Simulation summary

| formula | symmetry | case | method | remark | result |
|---|---|---|---|---|---|
| pristine C54-TiSi₂(001) | - | reaction Hf(NMe2)4 → C8H23HfN4* + H* (by C-H scission; Hf(NMe2)4 = tetrakis(dimethylamido)hafnium) at a full inhibitor layer of butanal (bound by butanal → C4H7O* + H*; 3.8 per nm²), less one molecule per cell,, 1.57 nm² supercell | optB88-vdW//r2SCAN+rVV10 | not checked against measurements; the inhibitors move aside, over an unknown barrier; the slab has a lower form | apparent barrier (transition state vs. separated reactants) -0.05 eV; E_TS − E_IS, with the adsorbed state as initial state (IS) 1.25 eV; change in transition-state energy due to the inhibitor (inhibited − uninhibited, most favorable site on each) 2.25 eV |
| P42/nmc tetragonal ZrO₂ containing 12.5% gallium and 12.5% tantalum on the metal sites | - | unstressed, disorder represented by a single Zr₂₄Ga₄Ta₄O₆₄ quasirandom cell | DFT (PBEsol) | not checked against measurements | shortest cell edge in the pseudocubic setting 5.028 Å; length of the middle pseudocubic axis 5.033 Å; longest edge of the pseudocubic cell 5.218 Å |
| InGaZnO₄ (IGZO) | P2/m | Ga interstitial (Gaᵢ), Ga and Zn ordered in rows, charge +3, atom: Ga with 5 O at 1.86 to 2.05 Å and 1 Zn at 2.61 Å, part of the defect | PBEsol ΔSCF on r2SCAN geometries | such values missed their lab check, which had only other elements; metastable, as the same atoms form a lower defect | Ga 2p core-level shift relative to the perfect crystal 1.29 eV |
| gaseous Co(O2CH)2⁻ | - | rearranged, anion of: bis(formato)cobalt | ωB97M-V//ωB97X-D3(BJ) | - | multiplicity of the electronic ground state 3 |